gaseous BCl3(thf) (name: trichloro(tetrahydrofuran)boron) was studied in binary-encounter-Bethe (BEB) theory on Hartree-Fock orbitals with an ωB97M-V threshold (remark: this method missed its lab check), where its σ_max (total electron-impact ionization) equals 21.6 Å².
Within binary-encounter-Bethe (BEB) theory on G0W0 levels//ωB97X-D3(BJ), gaseous Ge(dmamp)2 (name: bis(1-dimethylamino-2-methyl-2-propoxo)germanium) (remark: this method missed its lab check) is found to have a σ_max (total electron-impact ionization) of 48.5 Å².
gaseous OCH2CF3 (name: 2,2,2-trifluoroethoxyl radical) was studied in binary-encounter-Bethe (BEB) theory on G0W0 levels//ωB97X-D3(BJ) (remark: this method missed its lab check), where its σ_max (total electron-impact ionization) equals 8.74 Å².
Within binary-encounter-Bethe (BEB) theory on Hartree-Fock orbitals with an ωB97M-V threshold, gaseous Pb(OH)2 (name: dihydroxolead) (remark: this method missed its lab check; too low, as an outer core shell is left out) is found to have a σ_max (total electron-impact ionization) of 7.34 Å².
Within binary-encounter-Bethe (BEB) theory on G0W0 levels//ωB97X-D3(BJ), gaseous MoCp2(OMe) (name: bis(cyclopentadienyl)(methoxo)molybdenum) (remark: not checked against measurements) is found to have a σ_max (total electron-impact ionization) of 37.0 Å² and an electron ionization (EI) cross-section peak energy of 70 eV.
Within binary-encounter-Bethe (BEB) theory on G0W0 levels//ωB97X-D3(BJ), gaseous BrO2 (name: bromine dioxide) (remark: this method missed its lab check) is found to have a σ_max (total electron-impact ionization) of 6.71 Å².
Within binary-encounter-Bethe (BEB) theory on Hartree-Fock orbitals with an ωB97M-V threshold, gaseous AlH2Me (name: dihydrido(methyl)aluminium) (remark: this method missed its lab check) is found to have a σ_max (total electron-impact ionization) of 7.13 Å².
gaseous TiF3(OH) (name: trifluoro(hydroxo)titanium) was studied in binary-encounter-Bethe (BEB) theory on G0W0 levels//ωB97X-D3(BJ) (remark: not checked against measurements), where its σ_max (total electron-impact ionization) equals 8.62 Å² and its electron ionization (EI) cross-section peak energy equals 111 eV.